First-principles data

At the RPBE on rescaled r2SCAN geometries level, Cl at a vacancy trap site in Ta (Im-3m) (vacancies in equilibrium, under 1 bar each of HCl and H2, if no compound forms) (remark: not checked against measurements) shows a log10 of the equilibrium concentration of dissolved Cl in atoms per host atom at 100 °C of -42.2, a log10 of the equilibrium concentration of dissolved Cl in atoms per host atom at 400 °C of -25.2 and a log10 of the equilibrium concentration of dissolved Cl in atoms per host atom at 800 °C of -17.2.
At the PBEsol level, a random distribution of Ru on the Al sublattice of RuAl (Pm-3m) (2.8 per 100 lattice sites, or 6% of the Al sites) (remark: run without spin, though such a defect may be magnetic) shows a DOS at EF of 0.91 states/(eV atom).